We ran DFT (r2SCAN) on orthorhombic Ca2IrPtZn in Imm2 and found that its average partial charge on calcium by Bader partitioning is 1.36 e, its average partial charge on iridium by Bader partitioning is -1.43 e, its average partial charge on platinum by Bader partitioning is -1.39 e and its average partial charge on zinc by Bader partitioning is 0.10 e.

We ran r2SCAN+rVV10 on RhIn6Bi2 in P-62m and found that its plasma frequency is 5.00 eV, its root-mean-square Fermi velocity is 7.90 ×10⁵ m/s, its figure of merit ρ_0λ is 16.2 ×10⁻¹⁶ Ω m², its minimum plasma frequency is 4.95 eV, its maximum plasma frequency is 5.10 eV and its resistivity–mean free path product along the best axis is 15.6 ×10⁻¹⁶ Ω m².